First-principles data

hybrid DFT (HSE06) gives a configurationally random alloy of Cu2SiSe2.25S0.75 (space group Cc) an E_c(k) − E_VBM at zone-boundary k = (0, 1, 0) of 1.91 eV.

hybrid DFT (HSE06) gives a random alloy of PtSe1.771S0.229 (space group P-3m1) a separation between the VBM and the conduction-band edge close to wave vector (0.28, 0.33, 0.05) of 0.39 eV and a separation between the VBM and the conduction-band edge close to wave vector (0.11, 0.17, 0.45) of 0.47 eV.

hybrid DFT (HSE06) gives a configurationally random alloy of Bi2O2Te0.625Se0.375 (space group I4/mmm) (remark: The cell didn't keep the structure that is given, since the atoms of one kind of site moved 0.09 Å together, so its values are those of a distorted form) an E_c(k) − E_VBM at zone-boundary k = (0.5, 0.5, 0) of 0.95 eV.

hybrid DFT (HSE06) predicts that a random alloy of Ca4BiPO (space group I4/mmm) has a separation between the VBM and the conduction-band edge close to wave vector (0, 0, 0.48) of 1.80 eV.

hybrid DFT (HSE06) gives a configurationally random alloy of Ge(Se0.896S0.104)2 (space group Fdd2) a separation between the VBM and the conduction-band edge close to wave vector (0, 0, 0.29) of 2.58 eV and an E_c(k) − E_VBM at zone-boundary k = (0, 1, 0) of 2.70 eV.

hybrid DFT (HSE06) gives a configurationally random alloy of Cu0.25Ag0.75AlTe2 (space group I-42d) an E_c(k) − E_VBM at zone-boundary k = (0.5, 0.5, 0) of 2.52 eV.

hybrid DFT (HSE06) gives a configurationally random alloy of GeSnS (Ge fraction 0.25) (space group Pnma) a gap from the valence-band maximum to the Γ-point conduction-band edge of 1.56 eV, a separation between the VBM and the conduction-band edge close to wave vector (0, 0.38, 0.22) of 1.60 eV and a separation between the VBM and the conduction-band edge close to wave vector (0, 0.48, 0.09) of 1.66 eV.

hybrid DFT (HSE06) predicts that a configurationally random alloy of InGaSe (In fraction 0.375) (space group P-6m2) has a L-valley energy gap measured from the VBM of 1.96 eV.

hybrid DFT (HSE06) gives a random alloy of ScNb0.75Ta0.25O4 (space group P2/c) a separation between the VBM and the conduction-band edge close to wave vector (0.44, 0, 0.47) of 5.29 eV, a separation between the VBM and the conduction-band edge close to wave vector (0.33, 0, 0.37) of 5.34 eV, a separation between the VBM and the conduction-band edge close to wave vector (0.49, 0.5, 0.25) of 5.40 eV, a separation between the VBM and the conduction-band edge close to wave vector (0, 0.5, 0.33) of 5.40 eV, a separation between the VBM and the conduction-band edge close to wave vector (0.37, 0, 0.05) of 5.52 eV and a separation between the VBM and the conduction-band edge close to wave vector (0.49, 0.31, 0.03) of 5.55 eV.

hybrid DFT (HSE06) gives a configurationally random alloy of (Sb0.875Y0.125)2S3 (space group Pnma) a separation between the VBM and the conduction-band edge close to wave vector (0.04, 0.28, 0.01) of 2.23 eV.

hybrid DFT (HSE06) predicts that a configurationally random alloy of (Sc0.969Al0.031)2Te3 (space group Fddd) has an E_c(k) − E_VBM at zone-boundary k = (0, 1, 0) of 0.64 eV, a separation between the VBM and the conduction-band edge close to wave vector (0.79, 0, 0) of 0.85 eV and a separation between the VBM and the conduction-band edge close to wave vector (0.5, 0, 0) of 1.00 eV.

hybrid DFT (HSE06) gives a configurationally random alloy of AlGaP (Al fraction 0.754) (space group F-43m) a separation between the VBM and the conduction-band edge close to wave vector (0.85, 0, 0) of 2.40 eV.

hybrid DFT (HSE06) gives a configurationally random alloy of CuB(S0.75Se0.25)2 (space group I-42d) a separation between the VBM and the conduction-band edge close to wave vector (0.23, 0, 1) of 2.84 eV.

hybrid DFT (HSE06) gives a configurationally random alloy of InAlSb (In fraction 0.489) (space group F-43m) a L-valley energy gap measured from the VBM of 1.47 eV and a separation between the VBM and the conduction-band edge close to wave vector (0.39, 0.39, 0.39) of 1.53 eV.

hybrid DFT (HSE06) gives a configurationally random alloy of ZnSn(Sb0.625P0.375)2 (space group I-42d) an E_c(k) − E_VBM at zone-boundary k = (0.5, 0.5, 0) of 1.03 eV and an E_c(k) − E_VBM at zone-boundary k = (0, 0, 1) of 1.20 eV.

hybrid DFT (HSE06) predicts that a configurationally random alloy of SrAg0.75Cu0.25As (space group P63/mmc) has a M-point conduction band edge relative to the VBM of 0.87 eV.

hybrid DFT (HSE06) gives a configurationally random alloy of LiNb0.625Ta0.375O3 (space group R3c) a gap from the valence-band maximum to the Γ-point conduction-band edge of 5.12 eV, a separation between the VBM and the conduction-band edge close to wave vector (0.23, 0.38, 1) of 5.13 eV, a separation between the VBM and the conduction-band edge close to wave vector (0.26, 0.27, 0.64) of 5.17 eV, an E_c(k) − E_VBM at zone-boundary k = (0, 0.5, 1) of 5.20 eV and a separation between the VBM and the conduction-band edge close to wave vector (0.23, 0.13, 0.13) of 5.26 eV.

hybrid DFT (HSE06) gives a configurationally random alloy of (Sb0.25Bi0.75)2Se3 (space group Pnma) a separation between the VBM and the conduction-band edge close to wave vector (0, 0.14, 0) of 1.57 eV, a separation between the VBM and the conduction-band edge close to wave vector (0.27, 0.29, 0) of 1.60 eV and an E_c(k) − E_VBM at zone-boundary k = (0.5, 0, 0) of 1.81 eV.

hybrid DFT (HSE06) predicts that a configurationally random alloy of SnSSe (Se fraction 0.9) (space group Pnma) has a gap from the valence-band maximum to the Γ-point conduction-band edge of 1.29 eV, a separation between the VBM and the conduction-band edge close to wave vector (0, 0.49, 0.12) of 1.36 eV and a separation between the VBM and the conduction-band edge close to wave vector (0, 0, 0.16) of 1.42 eV.

hybrid DFT (HSE06) gives a configurationally random alloy of La0.875Y0.125ScO3 (space group Pnma) a separation between the VBM and the conduction-band edge close to wave vector (0.05, 0.04, 0.25) of 5.98 eV and an E_c(k) − E_VBM at zone-boundary k = (0.5, 0, 0.5) of 6.26 eV.

hybrid DFT (HSE06) gives a configurationally random alloy of Pd(S0.75Se0.25)2 (space group Pbca) a separation between the VBM and the conduction-band edge close to wave vector (0.29, 0.36, 0) of 1.04 eV.

hybrid DFT (HSE06) predicts that a configurationally random alloy of CuAl0.1Sc0.9O2 (space group P63/mmc) has a separation between the VBM and the conduction-band edge close to wave vector (0.42, 0.15, 0.06) of 3.93 eV and a gap from the valence-band maximum to the Γ-point conduction-band edge of 3.94 eV.

hybrid DFT (HSE06) gives a configurationally random alloy of HgSeTe (Te fraction 0.762) (space group P3221) a M-point conduction band edge relative to the VBM of 1.25 eV.

hybrid DFT (HSE06) gives a configurationally random alloy of SnSSe (Se fraction 0.25) (space group Pnma) a gap from the valence-band maximum to the Γ-point conduction-band edge of 1.45 eV and a separation between the VBM and the conduction-band edge close to wave vector (0, 0.49, 0.12) of 1.48 eV.

hybrid DFT (HSE06) gives a configurationally random alloy of YV0.5P0.5O4 (space group I41/amd) a separation between the VBM and the conduction-band edge close to wave vector (0, 0, 0.19) of 4.82 eV and a separation between the VBM and the conduction-band edge close to wave vector (0.36, 0.36, 0) of 5.18 eV.

hybrid DFT (HSE06) gives a configurationally random alloy of La0.9Y0.1NbO4 (space group C2/c) a separation between the VBM and the conduction-band edge close to wave vector (0.11, 0.01, 0.38) of 5.41 eV, a separation between the VBM and the conduction-band edge close to wave vector (0.01, 0, 0.31) of 5.48 eV and a separation between the VBM and the conduction-band edge close to wave vector (0.8, 0, −0.34) of 5.56 eV.

hybrid DFT (HSE06) predicts that a configurationally random alloy of Ga0.75In0.25TaO4 (space group P2/c) has a separation between the VBM and the conduction-band edge close to wave vector (0.29, 0.49, 0.35) of 5.39 eV and an E_c(k) − E_VBM at zone-boundary k = (0, 0.5, 0) of 5.59 eV.

hybrid DFT (HSE06) gives a configurationally random alloy of Zn0.875Mg0.125TiO3 (space group R-3) a separation between the VBM and the conduction-band edge close to wave vector (0.13, 0.11, 0.35) of 5.03 eV.

hybrid DFT (HSE06) predicts that a configurationally random alloy of (Bi0.1Sb0.9)2Te3 (space group R-3m) has a separation between the VBM and the conduction-band edge close to wave vector (0, 0.07, 1.04) of 0.57 eV, a separation between the VBM and the conduction-band edge close to wave vector (0.07, 0.07, 0) of 0.66 eV, an E_c(k) − E_VBM at zone-boundary k = (0.5, 0, 0.5) of 0.69 eV and a separation between the VBM and the conduction-band edge close to wave vector (0.23, 0, 0.8) of 0.80 eV.

hybrid DFT (HSE06) gives a configurationally random alloy of GaPAs (As fraction 0.5) (space group P63mc) a separation between the VBM and the conduction-band edge close to wave vector (0.45, 0, 0.33) of 1.95 eV and a M-point conduction band edge relative to the VBM of 2.04 eV.

hybrid DFT (HSE06) gives a configurationally random alloy of Sr0.75Ba0.25Bi2Ta2O9 (space group I4/mmm) (remark: The cell didn't keep the structure that is given, since the atoms of one kind of site moved 0.44 Å together, so its values are those of a distorted form) an E_c(k) − E_VBM at zone-boundary k = (0, 0, 1) of 3.75 eV.

hybrid DFT (HSE06) gives a random alloy of Ge0.938Zn0.062Se (space group Pnma) a separation between the VBM and the conduction-band edge close to wave vector (0, 0.38, 0) of 1.54 eV and a separation between the VBM and the conduction-band edge close to wave vector (0, 0.31, 0.23) of 1.67 eV.